Simulation summary

formula  space group  system  method  result
LiSr2Fe2N3  C2/c  neutral N vacancy (3-fold site), 32-atom cell, from the pure elements  PET-OMat-S (machine-learned potential)  E_form 2.3 eV
CuSc2Se  Cmcm  -  PBEsol  electronic density of states near the Fermi level (within about 0.2 eV) 0.641 states/eV per atom; G_Hill 41.84 GPa; E_VRH 108.9 GPa; Poisson's ratio (Voigt–Reuss–Hill average) 0.302; polycrystalline longitudinal sound velocity 5.315 km/s; speed of sound (shear waves, polycrystal) 2.833 km/s